Computed values

TM run on NiAs-type PtBi (No. 194) finished: average DOS within approximately ±0.2 eV of the Fermi level = 0.467 states/eV per atom, average electron speed at the Fermi level = 8.946 10⁵ m/s
r2SCAN+D3(BJ) run on trigonal Zr3S2Te4 (No. 156) finished: average DOS within approximately ±0.2 eV of the Fermi level = 0.146 states/eV per atom
vdW-DF2 run on monoclinic TiPtTe4 (No. 10) finished: average DOS within approximately ±0.2 eV of the Fermi level = 0.634 states/eV per atom
r2SCAN+rVV10 run on monoclinic Pt3PdGe4 (No. 6) finished: average DOS within approximately ±0.2 eV of the Fermi level = 0.241 states/eV per atom
OFR2 run on trigonal Sn2ZrS4Te2 (No. 164), at 4 GPa finished: average DOS within approximately ±0.2 eV of the Fermi level = 0.276 states/eV per atom
LDA run on AuAsSe (P21/m), at 1.5 GPa (remark: doubtful) finished: average DOS within approximately ±0.2 eV of the Fermi level = 0.378 states/eV per atom
HSE06 run on Lu2CuN3 (Immm) finished: average DOS within approximately ±0.2 eV of the Fermi level = 0.152 states/eV per atom
PBEsol run on tetragonal Cr4BC (No. 97), -0.8% biaxial strain in the (001) plane finished: average DOS within approximately ±0.2 eV of the Fermi level = 0.845 states/eV per atom, ΔE vs. the undeformed cell = 2.212 meV per atom, average in-plane stress (σxx + σyy)/2 (tensile > 0) = -4.785 GPa
LDA run on tetragonal CaCoGe (No. 129), at 6 GPa finished: average DOS within approximately ±0.2 eV of the Fermi level = 0.730 states/eV per atom
PBEsol run on monoclinic Ni7Cu2 (No. 12) finished: average DOS within approximately ±0.2 eV of the Fermi level = 1.489 states/eV per atom, spin polarization near EF = -71.07 %, max. atomic spin moment ms = 0.544 μ_B
LDA (VWN) run on 1T-NbS2 (No. 164), +2% uniaxial strain along [11-20] finished: average DOS within approximately ±0.2 eV of the Fermi level = 0.634 states/eV per atom, average electron speed at the Fermi level = 4.314 10⁵ m/s
SCAN run on cubic Mg7Sn (No. 225), +1% biaxial strain in the (001) plane finished: average DOS within approximately ±0.2 eV of the Fermi level = 0.372 states/eV per atom
r2SCAN run on rhombohedral MoRu3Ge4 (No. 146) finished: average DOS within approximately ±0.2 eV of the Fermi level = 0.670 states/eV per atom
optB88-vdW run on orthorhombic RuOCl2 (No. 71) finished: average DOS within approximately ±0.2 eV of the Fermi level = 0.261 states/eV per atom, average electron speed at the Fermi level = 6.837 10⁵ m/s
LDA run on tetragonal ordered InAs0.5P0.5 (No. 123) finished: average DOS within approximately ±0.2 eV of the Fermi level = 0.602 states/eV per atom
LAK run on PbSiGe2 (Pmm2), -0.75% biaxial strain in the (001) plane finished: average DOS within approximately ±0.2 eV of the Fermi level = 0.044 states/eV per atom
PBEsol run on cubic Mn7Ni (No. 229) finished: average DOS within approximately ±0.2 eV of the Fermi level = 1.858 states/eV per atom, spin polarization near EF = 35.44 %, max. atomic spin moment ms = 0.874 μ_B
HSE06 run on trigonal Zr2Au4Mg3 (No. 164) finished: average DOS within approximately ±0.2 eV of the Fermi level = 0.390 states/eV per atom
HSE06 run on orthorhombic TcPt3O6 (No. 65) finished: average DOS within approximately ±0.2 eV of the Fermi level = 0.169 states/eV per atom, Voigt–Reuss–Hill shear modulus = 104.3 GPa, modulus of elasticity (Hill average) = 275.7 GPa, isotropic Poisson ratio (VRH) = 0.322, polycrystalline longitudinal sound velocity = 5.844 km s⁻¹, transverse sound velocity vt of the polycrystalline aggregate = 2.996 km s⁻¹
vdW-DF-C09 run on trigonal RbIrBiO6 (No. 149) finished: average DOS within approximately ±0.2 eV of the Fermi level = 0.682 states/eV per atom, spin polarization near EF = 35.95 %, max. atomic spin moment ms = 0.454 μ_B
r2SCAN run on orthorhombic Zr2PdSi2 (No. 71), at 3 GPa finished: average DOS within approximately ±0.2 eV of the Fermi level = 0.559 states/eV per atom
HSE06 run on rhombohedral Mn2MoN (No. 160), -2% biaxial strain in the (11-20) plane finished: average DOS within approximately ±0.2 eV of the Fermi level = 0.444 states/eV per atom, spin polarization near EF = -7.80 %, max. atomic spin moment ms = 2.917 μ_B
LDA run on rhombohedral Rb2KHg3Bi2 (No. 166) finished: average DOS within approximately ±0.2 eV of the Fermi level = 0.773 states/eV per atom
WC run on rhombohedral ScTi2FeO6 (No. 146) finished: average DOS within approximately ±0.2 eV of the Fermi level = 0.383 states/eV per atom, spin polarization near EF = -98.44 %, max. atomic spin moment ms = 3.368 μ_B
MS-PBEl run on trigonal Ni3CuAl2 (No. 156) finished: average DOS within approximately ±0.2 eV of the Fermi level = 0.697 states/eV per atom
HSE06 run on monoclinic CuNi3Sn3 (No. 8) finished: average DOS within approximately ±0.2 eV of the Fermi level = 0.341 states/eV per atom
PBEsol run on rhombohedral SrZrPI (No. 160) (remark: doubtful: the average over energy may be far from the value at the Fermi level itself, and can even change the other way) finished: average DOS within approximately ±0.2 eV of the Fermi level = 0.451 states/eV per atom
r2SCAN run on rhombohedral Hf2AlN (No. 166), on the lattice of Hf2GaN finished: average DOS within approximately ±0.2 eV of the Fermi level = 0.313 states/eV per atom, average electron speed at the Fermi level = 5.953 10⁵ m/s
optPBE-vdW run on rhombohedral SnHg2ZnTe4 (No. 160) finished: average DOS within approximately ±0.2 eV of the Fermi level = 0.308 states/eV per atom
revTPSS run on ScAuSn (P63/mmc) finished: average DOS within approximately ±0.2 eV of the Fermi level = 0.396 states/eV per atom
r2SCAN run on trigonal ZrTiVN3 (No. 156), +2.4% biaxial strain in the (0001) plane, other dimensions held finished: average DOS within approximately ±0.2 eV of the Fermi level = 0.547 states/eV per atom, ΔE vs. the undeformed cell = 21.04 meV per atom, average in-plane stress (σxx + σyy)/2 (tensile > 0) = 13.34 GPa
HSE06 run on rhombohedral Nb3Ru4Zn (No. 166) finished: average DOS within approximately ±0.2 eV of the Fermi level = 0.260 states/eV per atom